First-principles data

compound	space group	case	theory	remark	result
amorphous Al2O3 on amorphous In3GaZn2O8	-	O atom (bonded to 2 Al at 1.72 to 1.83 Å and 1 Zn at 1.92 Å; 0.6 Å into the amorphous Al2O3 from the interface) in a stack	HSE06 ΔSCF	atoms' shifts narrowly missed their lab check; one small model of the interface; includes this model's interface dipole	core-level shift (CLS) of O 1s from its mean binding energy at interior sites of the amorphous In₃GaZn₂O₈ 0.41 eV
amorphous In2O3	-	O atom (neighbours In at 2.08 Å (which has 5 O), In at 2.13 Å (5 O), In at 2.38 Å (6 O), In at 2.64 Å (6 O); 3.89 Å from the defect) at an O vacancy (charge 0; the missing O was bonded to 4 In; nearest metals In at 1.8 Å, In at 2.2 Å, In at 2.9 Å, In at 3.0 Å and In at 3.1 Å)	HSE06 ΔSCF on r2SCAN geometries	not checked against measurements; a learned potential made the glass; it may ionize in a larger cell; includes a lasting rearrangement of the glass	O 1s binding energy relative to the average for oxygen in the defect-free film -0.25 eV
InGaZnO4	P2/m	Nb on Ga's site, Ga and Zn ordered in rows, charge +2, atom: O with 1 Nb at 1.84 Å and 2 Zn at 2.04 Å, 1.8 Å from the defect	PBEsol ΔSCF on r2SCAN geometries	such values missed their lab check	O 1s BE shift referenced to the same crystallographic site in the pristine host 1.28 eV; O 1s core-level binding energy shift relative to the average over O sites in the perfect crystal 1.37 eV
bare Pt(111) slab	-	O atom (in C5MoO5; bonded to C; O-C 1.16 Å; one of 3 alike) of the adsorbed product of the step Mo(CO)6 → Mo(CO)5* + CO*, 0.94 nm⁻² coverage	RPBE ΔSCF on r2SCAN+rVV10 geometries	not checked against measurements; the program warned about the relaxation's electronic state; the product may have lower forms	O 1s XPS chemical shift (work function of the adsorbate-free surface added) from O bound to C in gas-phase molybdenum hexacarbonyl -3.06 eV
monoclinic HfO₂(010) sandwiched between TiN(001) electrodes with an excess of 3.7 O atoms/nm²	-	O atom (bonded to 1 Ti at 2.08 Å and 3 Hf at 2.19 to 2.25 Å; 2.8 Å from the defect's centre; 2.1 Å into the monoclinic HfO2(010) from the electrode's outer plane) at an O vacancy (2.0 Å into the monoclinic HfO2(010) from the electrode's outer plane) in a stack	LAK ΔSCF on r2SCAN geometries	atoms' shifts narrowly missed their lab check; one small model of the interface; includes a wider rearrangement of the stack; atoms move off their sites; the defect has rebonded away from its first site; the shift's zero is unsure by a few tenths of an eV	ΔEB(O 1s) with respect to the mean EB 3 to 5.5 Å from the metal in monoclinic HfO₂(010) without the defect -0.15 eV
amorphous Ga-Zn mixed oxide with a molar Ga-to-Zn ratio of 2:1	-	O atom (neighbours Ga at 1.85 Å (which has 4 O), Ga at 1.90 Å (3 O), Ga at 1.90 Å (4 O); 2.47 Å from the defect) at an O vacancy holding one H (charge +1; as H on metal; the missing O was bonded to 3 Ga; nearest metals Ga at 1.8 Å, Ga at 2.0 Å, Ga at 2.3 Å, Ga at 3.3 Å and Zn at 3.4 Å)	r2SCAN ΔSCF	not checked against measurements; a learned potential made the glass; without the cell's charged background, about 0.2 eV higher per unit of positive charge	O 1s binding energy relative to the average for oxygen in the defect-free film 1.15 eV
hexagonal lanthanum sesquioxide	-	zirconium-on-lanthanum substitution (Zr_La), charge +1, atom: O with 1 Zr at 2.06 Å, 3 La at 2.41 to 2.44 Å and 1 O at 2.63 Å, 2.1 Å from the defect	HSE06 ΔSCF on r2SCAN geometries	such values missed their lab check	O 1s BE shift referenced to the same crystallographic site in the pristine host 0.53 eV; O 1s core-level binding energy shift relative to the average over O sites in the perfect crystal 0.66 eV
non-crystalline Si₃N₄ functionalized with NH₂ at 4.3 groups/nm² and NH at 4.3 groups/nm²	-	O atom (in O2; bonded to O, and to Si of the surface) of reacted O2 (split into O (on N) and O (on Si)), 0.86 nm⁻² coverage	HSE06 ΔSCF on r2SCAN+rVV10 geometries	not checked against measurements; one small patch, and a learned potential made the glass; the surface is metastable, as it has a lower form; other products may be lower; less sure, as electrons probably drifted into a level that the hole pulls down	O 1s BE shift from O with 2 bonded H neighbors in H₂O vapor -5.35 eV
(001)-oriented monoclinic HfO₂ on amorphous SiO₂	-	O atom (bonded to 1 Si at 1.67 Å and 1 Hf at 1.92 Å with an angle of 137°; bonded to the added Hf; 2.4 Å into the amorphous SiO2 from the interface) at interstitial Hf (charge -2; 1.1 Å into the amorphous SiO2 from the interface) in a stack	HSE06 ΔSCF	atoms' shifts narrowly missed their lab check; one small model of the interface; includes a wider rearrangement of the stack; atoms move off their sites; includes this model's interface dipole	ΔBE of O 1s (reference: mean line inside monoclinic HfO₂, defect absent) -1.65 eV
amorphous In-Ga mixed oxide with a molar In-to-Ga ratio of 1:1	-	O atom (neighbours Ga at 1.90 Å (which has 4 O), Ga at 1.96 Å (4 O), In at 2.27 Å (5 O), In at 2.32 Å (5 O); 2.5 Å from the defect) at an O vacancy (charge +2; the missing O was bonded to 1 In and 2 Ga; nearest metals In at 2.1 Å, Ga at 2.2 Å, Ga at 2.3 Å, Ga at 2.7 Å and Ga at 3.2 Å)	HSE06 ΔSCF on r2SCAN geometries	not checked against measurements; a learned potential made the glass; includes a lasting rearrangement of the glass; without the cell's charged background, about 0.2 eV higher per unit of positive charge	O 1s binding energy relative to the average for oxygen in the defect-free film 0.87 eV
β-Ga2O3	C2/m	interstitial O next to interstitial O, charge -2, atom: O with 1 O at 1.43 Å and 2 Ga at 1.89 to 2.10 Å, part of the defect	r2SCAN ΔSCF	such values missed their lab check	O 1s core-level binding energy shift relative to the average over O sites in the perfect crystal 0.37 eV; O 1s BE shift due to initial-state effects, relative to the pristine bulk value averaged over O sites 0.31 eV; final-state contribution to the O 1s core-level shift relative to the average over O sites in the perfect crystal 0.06 eV
amorphous 1:3:6 indium-gallium-zinc oxide	-	O atom (neighbours Ga at 1.79 Å (which has 4 O), Zn at 1.93 Å (4 O), Zn at 1.99 Å (4 O); 3.57 Å from the defect) at an O vacancy holding one H (charge +1; as H on metal; the missing O was bonded to 1 In, 2 Ga and 1 Zn; nearest metals Ga at 1.8 Å, Zn at 1.9 Å, In at 2.6 Å, Ga at 2.9 Å and Ga at 3.3 Å)	HSE06 ΔSCF on r2SCAN geometries	not checked against measurements; a learned potential made the glass; includes a lasting rearrangement of the glass; without the cell's charged background, about 0.2 eV higher per unit of positive charge	O 1s binding energy relative to the average for oxygen in the defect-free film -0.58 eV
Al₂O₃ on (0001) GaN	-	O atom (bonded to 3 Al at 1.75 to 2.05 Å; 2.9 Å from the defect's centre; 5.1 Å into the amorphous Al2O3 from the interface at the Ga face (0001) of GaN) at an O vacancy (charge 0; 3.6 Å into the amorphous Al2O3 from the interface at the Ga face (0001) of GaN) in a stack	PBEsol ΔSCF on HSE06 geometries	atoms' shifts narrowly missed their lab check; one small model of the interface; the glass has partly ordered	O 1s core-level shift with respect to the mean binding energy in the interior of a-Al₂O₃ without the defect -0.78 eV; initial-state contribution to the O 1s core-level shift relative to the mean line position inside defect-free amorphous Al₂O₃ -0.47 eV; final-state term in ΔEB(O 1s), taking the interior mean of the defect-free amorphous Al₂O₃ as zero -0.31 eV
surface-hydroxylated m-HfO₂(1̄11) (2.3 OH_t and 2.3 OH_br per nm²)	-	O atom (bonded to H and C, and to Hf of the surface; donating an H bond to O) of intact adsorbed CF3COOH, 0.76 nm⁻² coverage	r2SCAN ΔSCF on r2SCAN+rVV10 geometries	not checked against measurements; at best metastable, as a reacted form is lower; a bond of the surface opens	binding-energy shift ΔEb of the O 1s photoemission peak, taking O attached to both H and C in gas-phase CF₃COOH as zero -3.73 eV; initial-state part of the O 1s shift (relative to O bonded to H and C in gaseous CF3COOH) -1.56 eV; final-state (screening) part of the O 1s shift (relative to O bonded to H and C in gaseous CF3COOH) -2.17 eV
α-cristobalite SiO₂(101) surface with 4.9 single silanol groups per nm²	-	O atom (in C4H11O2Si; bonded to H and Si; accepting an H bond from O, donating an H bond to O) of the adsorbed product of the step O-Si(nPr)(OMe)2* + H2O → O-Si(nPr)(OH)(OMe)* + MeOH (earlier: Si(nPr)(OMe)3 binds at O-H and loses OMe as MeOH), 0.61 nm⁻² coverage	r2SCAN ΔSCF on r2SCAN+rVV10 geometries	not checked against measurements; the product may have lower forms	O 1s BE shift from O with 2 bonded H neighbors in H₂O vapor -1.57 eV; O 1s BE shift, initial-state part (reference: O bonded to 2 H in gas-phase H₂O) 0.57 eV; final-state effect on the O 1s core-electron binding energy shift from O bonded to 2 H in gaseous H₂O -2.14 eV
amorphous 5:1:6 indium-gallium-zinc oxide	-	O atom (neighbours Zn at 1.95 Å (which has 4 O), Zn at 1.99 Å (4 O), Zn at 2.11 Å (5 O), In at 2.16 Å (6 O); 3.24 Å from the defect) at an O vacancy holding one H (charge +1; as H on metal; the missing O was bonded to 2 In and 2 Zn; nearest metals Zn at 2.2 Å, In at 2.2 Å, Zn at 2.6 Å, Zn at 2.6 Å and In at 2.7 Å)	HSE06 ΔSCF on r2SCAN geometries	not checked against measurements; a learned potential made the glass; without the cell's charged background, about 0.2 eV higher per unit of positive charge	O 1s binding energy relative to the average for oxygen in the defect-free film 0.08 eV
amorphous 3:1:2 indium-gallium-zinc oxide	-	O atom (neighbours Zn at 1.89 Å (which has 5 O), Ga at 2.01 Å (5 O), In at 2.13 Å (5 O), Ga at 2.13 Å (5 O); 3.83 Å from the defect) at an O vacancy holding two H (charge 0; as two H on metals; the missing O was bonded to 2 In and 1 Ga; nearest metals In at 1.8 Å, Ga at 2.1 Å, In at 2.4 Å, Ga at 3.1 Å and Zn at 3.4 Å)	HSE06 ΔSCF on r2SCAN geometries	not checked against measurements; a learned potential made the glass; includes a lasting rearrangement of the glass	O 1s binding energy relative to the average for oxygen in the defect-free film 0.18 eV
amorphous In-Ga-Zn oxide (In:Ga:Zn = 10:1:1)	-	O atom (neighbours In at 2.04 Å (which has 4 O), In at 2.07 Å (5 O), In at 2.15 Å (5 O); 2.58 Å from the defect) at an O vacancy holding one H (charge +1; as H on metal; the missing O was bonded to 3 In; nearest metals In at 2.0 Å, In at 2.3 Å, In at 2.4 Å, In at 3.1 Å and In at 3.6 Å)	LAK ΔSCF on r2SCAN geometries	not checked against measurements; a learned potential made the glass; without the cell's charged background, about 0.2 eV higher per unit of positive charge	O 1s binding energy relative to the average for oxygen in the defect-free film 0.49 eV
amorphous SiO₂/amorphous InGaZnO₄ heterostructure	-	O atom (bonded to 1 H at 0.97 Å, 2 Zn at 2.05 to 2.15 Å and 1 In at 2.30 Å; bonded to the added H; 5.2 Å into the amorphous InGaZnO4 from the interface) at interstitial H (charge +1; 6.0 Å into the amorphous InGaZnO4 from the interface) in a stack	PBEsol ΔSCF on HSE06 geometries	atoms' shifts narrowly missed their lab check; one small model of the interface	O 1s core-level shift (CLS) referenced to the same atom in the defect-free cell 1.94 eV; initial-state O 1s binding energy shift relative to the same atom in the defect-free structure 1.15 eV; O 1s ΔBE, final-state part (with defect minus without, same atom) 0.79 eV
bare Ir(111) slab	-	O atom (in O2; bonded to O, and to 2 Ir of the surface) of reacted O3 (split into O2 (on Ir) and O (on Ir)), 0.98 nm⁻² coverage	r2SCAN ΔSCF on r2SCAN+rVV10 geometries	not checked against measurements; other products may be lower	core-level O 1s binding-energy shift (relative to O bonded to 2 O in gaseous O3, after adding the adsorbate-free surface's work function) -10.49 eV; initial-state part of the O 1s shift (relative to O bonded to 2 O in gaseous O3, after adding the adsorbate-free surface's work function) -4.73 eV; final-state (screening) part of the O 1s shift (relative to O bonded to 2 O in gaseous O3, after adding the adsorbate-free surface's work function) -5.76 eV
amorphous 2:1:1 indium-gallium-zinc oxide	-	O atom (neighbours Zn at 2.01 Å (which has 4 O), In at 2.08 Å (5 O), In at 2.09 Å (5 O); 2.56 Å from the defect) at an O vacancy holding one H (charge +1; as H on metal; the missing O was bonded to 1 In and 2 Ga; nearest metals Ga at 1.8 Å, In at 2.0 Å, Ga at 2.7 Å, Zn at 3.2 Å and In at 3.3 Å)	r2SCAN ΔSCF	not checked against measurements; a learned potential made the glass; without the cell's charged background, about 0.2 eV higher per unit of positive charge	O 1s binding energy relative to the average for oxygen in the defect-free film -0.03 eV
amorphous In-Zn mixed oxide with a molar In-to-Zn ratio of 1:5	-	O atom (neighbours Zn at 1.89 Å (which has 4 O), Zn at 1.92 Å (4 O), Zn at 1.96 Å (4 O), Zn at 2.04 Å (5 O); 3.36 Å from the defect) at an O vacancy (charge +2; the missing O was bonded to 4 Zn; nearest metals Zn at 1.7 Å, Zn at 2.1 Å, Zn at 2.9 Å, Zn at 2.9 Å and Zn at 3.0 Å)	r2SCAN ΔSCF	not checked against measurements; a learned potential made the glass; without the cell's charged background, about 0.2 eV higher per unit of positive charge	O 1s binding energy relative to the average for oxygen in the defect-free film -0.40 eV
bare Mo(110) slab	-	O atom (bonded to C, and to 2 Mo of the surface) of intact adsorbed RuCpEt(CO)2, 0.89 nm⁻² coverage	PBEsol ΔSCF on r2SCAN+rVV10 geometries	not checked against measurements	core-level O 1s binding-energy shift (relative to O bonded to C in gaseous RuCpEt(CO)2, after adding the adsorbate-free surface's work function) -2.46 eV
amorphous Ga-Zn oxide (Ga:Zn = 1:5)	-	O atom (neighbours Ga at 1.81 Å (which has 5 O), Ga at 1.83 Å (4 O), Zn at 1.92 Å (4 O); 3.01 Å from the defect) at an O vacancy holding one H (charge -1; as H on metal; the missing O was bonded to 2 Ga and 1 Zn; nearest metals Ga at 1.7 Å, Zn at 1.8 Å, Ga at 2.5 Å, Zn at 3.1 Å and Zn at 3.3 Å)	LAK ΔSCF on r2SCAN geometries	not checked against measurements; a learned potential made the glass; metals trap two of the electrons, and in HSE06 such forms are almost never as stable as charge +1; without the cell's charged background, about 0.2 eV higher per unit of positive charge	O 1s binding energy relative to the average for oxygen in the defect-free film -0.37 eV